Simulation summary

With DFT-HSE06, we obtain for stannite Cu$_{2}$MnSnS$_{4}$ (I$\bar{4}$2m) a calculated smallest direct gap of 1.36 eV. Measurements on it find a band gap of 1.59 eV (stannite, direct). With DFT (LDA), we obtain for WRu$_{2}$B$_{5}$ (P$\bar{3}$m1) a 1/α at 30.4 nm (TDDFT) of 24.9 nm, a 1/α at 58.4 nm (TDDFT) of 5.7 nm, a TDDFT reflectance at 30.4 nm of 0.88 % and a TDDFT reflectance at 58.4 nm of 39.5 %. With DFT-r2SCAN, we obtain for CaMoO3 (Imma) a formation energy from the elements of -2.59 eV per atom. As measured, CaMoO3 (Pnma) has a formation enthalpy of -299.4 kcal/mol (298 K). With DFT-r2SCAN, we obtain for Ti2NiN (Cmcm) a formation energy from the elements of -1.15 eV per atom. With r²SCAN+rVV10, we obtain for CsAsO2 (Pbcm) a main component V$_{zz}$ of the arsenic EFG tensor of -32.07 10²¹ V/m², a η$_{Q}$(As) of 0.25, a ⁷⁵As nuclear quadrupole resonance (NQR) frequency of 121.8 MHz and a ⁷⁵As quadrupolar coupling constant C$_{Q}$ of 241.2 MHz. Calculations on forsterite (Mg$_{2}$SiO$_{4}$) with DFT-HSE06 yield an ε$_{∞}$ of 2.68, a lowest optical phonon frequency ω$_{opt}$(Γ) of 99 1/cm and a maximum zone-center phonon frequency with LO-TO splitting of 1082 1/cm. With DD-r²SCANH with spin-orbit coupling, we obtain for ZnGa2TiN4 (P-42m) a calculated electronic band gap of 4.17 eV. Calculations on RhNbO$_{4}$ (I$\bar{4}$m2) with vdW-DF-cx yield a magnetic moment per atom of 0.00 μB per atom. With DFT-r2SCAN, we obtain for Li$_{2}$PbBi (Fm$\bar{3}$m) an optical transmission window width above the lowest-energy plasmon of 0.00 eV, a width of the hyperbolic energy window of 0.00 eV, a C* of 1, a L* of 95, an a* (CIE 1976 L*a*b*) of -1 and a CIE b* of 1. With DFT-r2SCAN, we obtain for Zr2AlN (P63/mmc) a volume of 16.4 Å3/atom. With r²SCAN+D4, we obtain for BiGa$_{2}$Te$_{2}$ (P$\bar{3}$m1) a formation energy from the elements of -0.31 eV per atom. Calculations on KNi$_{3}$TlS$_{2}$ (R$\bar{3}$m) with DFT-r2SCAN yield a formation energy from the elements of -0.50 eV per atom. With DFT-r2SCAN, we obtain for WRe2Al (Fm-3m) a volume of 14.8 Å3/atom. With DFT-r2SCAN, we obtain for PdCuZn (P4mm) a formation energy from the elements of -0.34 eV per atom. Calculations on Be$_{2}$AlAsSe$_{2}$ (Imm2) with r²SCAN+rVV10 yield a magnetic moment per atom of 0.00 μB per atom. Calculations on Ba$_{3}$Hf$_{2}$SbO$_{9}$ (P3m1) with r²SCAN with independent particles and HSE06's gap, at 589 nm yield a birefringence at 589 nm (if below the direct band gap) of 0.030 and a sub-direct-gap refractive index n(589 nm) of 2.16. With DFT-r2SCAN, we obtain for scheelite-type RbIO$_{4}$ a density of 4.02 g/cc, a ΔE vs. competing phases of 93 meV per atom and an E$_{coh}$ per atom of 2.98 eV per atom. In experiments on it, the density is 3.918 g/cm³ (tetragonal, given as specific gravity). With DFT-r2SCAN, we obtain for NaLi$_{3}$Ge$_{2}$ (P6$_{3}$/mmc) a density of 2.78 g/cc, a ΔE vs. competing phases of 64 meV per atom, an E$_{coh}$ per atom of 2.55 eV per atom and a total DOS at the Fermi energy of 0.27 per eV per atom. Calculations on LiRh$_{3}$ (Imm2) with DFT-r2SCAN yield a formation energy from the elements of -0.14 eV per atom. With DFT-r2SCAN, we obtain for BeCN2 (I-4m2) an ε$_{∞}$ of 3.49, a lowest optical phonon frequency ω$_{opt}$(Γ) of 368 1/cm and a maximum zone-center phonon frequency with LO-TO splitting of 2307 1/cm. Calculations on Li12CaHg (Fm-3c) with DFT-r2SCAN yield a width of the hyperbolic energy window of 0.00 eV, a C* of 2, a L* of 97, an a* (CIE 1976 L*a*b*) of -1, a CIE b* of 2 and a lowest principal plasma energy of 4.45 eV. With DFT-PBEsol, we obtain for LiMoCrAl$_{5}$ (P4/mmm) a magnetic moment per atom of 0.00 μB per atom. With r²SCAN+rVV10, we obtain for SrPdCl6 (R-3m) a maximum eigenvalue of the hole effective-mass tensor of 3.61 m_0, a splitting between the top two valence bands at the VBM of 0.55 eV, a closest approach in energy of the next band to the lowest conduction band in the vicinity of the CBM of 0.00 eV, a smallest energy separation to the next band among states near the valence band maximum of 0.39 eV, a largest effective mass of either carrier type along any direction of 3.61 m_0 and a DOS effective mass (electron or hole, whichever is larger) of 2.84 m_0. With r²SCAN+D4, we obtain for LuSCl (Pmmn) a density of 5.25 g/cc.